Computed values

We ran r2SCAN-D4//ωB97X-D3(BJ) on gaseous Ga(EtCp) (name: (ethylcyclopentadienyl)gallium) (remark: not checked against measurements) and found that its vertical ionization energy is 8.32 eV and its adiabatic ionization energy is 7.81 eV.
When gaseous Hf(SiMe3)Cl3 (name: trichloro(trimethylsilyl)hafnium) is calculated with ωB97M-V//ωB97X-D3(BJ) (remark: not checked against measurements), the vertical ionization energy is 8.68 eV, the adiabatic ionization energy is 7.98 eV, the vertical electron affinity is 0.76 eV, the adiabatic electron affinity is 1.15 eV and the anion vertical detachment energy is 1.86 eV.
We ran r2SCAN-D4//ωB97X-D3(BJ) on gaseous Sn(CH2tBu)Cl3 (name: trichloro(neopentyl)tin) (remark: not checked against measurements) and found that its vertical ionization energy is 9.83 eV, its vertical electron affinity is 0.37 eV, its adiabatic electron affinity is 1.84 eV and its anion vertical detachment energy is 3.16 eV.
When gaseous RuCl(CO)4 (name: tetracarbonylchlororuthenium) is calculated with r2SCAN-D4//ωB97X-D3(BJ) (remark: not checked against measurements), the vertical ionization energy is 8.00 eV, the adiabatic ionization energy is 7.75 eV, the vertical electron affinity is 2.22 eV, the adiabatic electron affinity is 2.89 eV and the anion vertical detachment energy is 3.76 eV.
We ran B2GP-PLYP-D3(BJ)//ωB97X-D3(BJ) on gaseous [AlF3]2 (name: aluminium trifluoride dimer) and found that its vertical ionization energy is 14.92 eV and its adiabatic ionization energy is 13.85 eV.
We ran B2GP-PLYP-D3(BJ)//ωB97X-D3(BJ) on gaseous MnCl2 (name: manganese dichloride) (remark: not checked against measurements) and found that its vertical ionization energy is 11.00 eV.
When gaseous SnH3(SH) (name: trihydrido(sulfanyl)tin) is calculated with CCSD(T)//ωB97X-D3(BJ) (remark: not checked against measurements), the vertical ionization energy is 9.63 eV, the adiabatic ionization energy is 9.29 eV, the adiabatic electron affinity is 0.26 eV and the anion vertical detachment energy is 1.59 eV.
When gaseous CoBr (name: cobalt monobromide) is calculated with CCSD(T)//ωB97X-D3(BJ) (remark: not checked against measurements; not a one-electron transition, so may not be a spectrum's first strong band), the vertical ionization energy is 8.56 eV.